AlB4N5 in I-4, +1.5% uniaxial strain along [001] by HSE => lattice constant a 5.901 Å, lattice constant c 3.835 Å, density 3.489 g/cm³, mean distance to the nearest neighbour 1.593 Å, shortest distance from N to its first shell of neighbours 1.562 Å, longest distance from N to its first shell of neighbours 1.619 Å
MgCd5ZnTe7 in R3m by PET-OMAD-S (machine-learned potential) => bulk modulus 40 GPa
calcium nickel iodide (Ca2NiI) in P2_1/m by PET-OMat-S (machine-learned potential) => bulk modulus 26 GPa
GaAl4PAs4 in Imm2 by HSE => calculated band gap 2.12 eV
In2WO6 in I-42m by DFT-LDA (remark: doubtful) => mean electron effective mass 0.44 electron masses
Pt-Ni compound Pt3Ni in P4/mmm, -0.8% uniaxial strain along [001] by PBEsol+SOC => net magnetic moment 0.27 μB per atom
Fe-Ir-Cu-Zn compound FeIrCuZn in F-43m by GGA-PBEsol => lattice constant a 5.877 Å, density 12.34 g/cm³, mean distance to the nearest neighbour 2.545 Å
Cd7BeSeTe7 in R3m by HSE => calculated band gap 1.22 eV
HfTi2PdNi3P4 in Pm, -2% biaxial strain in the (001) plane by HSE => density of states within about 0.4 eV of the Fermi level 0.168 states/eV per atom, energy relative to the unstrained cell 11.28 meV/atom, mean in-plane stress, positive in tension -6.600 GPa
Fe-Pt-Pd-Ni compound Fe3PtPd2Ni2 in Amm2, -0.5% biaxial strain in the (010) plane by GGA-PBEsol => net magnetic moment 1.35 μB per atom
Co2Pd5Cu in I4/mmm by r²SCAN => volume 13.9 Å³ per atom
Y4Ga3Sn in Pmm2 by DFT-LDA (remark: doubtful: it includes the strain energy of another functional's geometry) => formation energy -0.73 eV per atom